First-principles data

compound, space group, system, functional, nearest-neighbor Cu-P distance (charge state -2) [Å], displacement of Cu from the lattice site in charge state -2 [Å]
InAl3P4, "P-43m, no. 215", "Cu_In, atomically ordered alloy", hybrid DFT (HSE06), 2.32, 0.00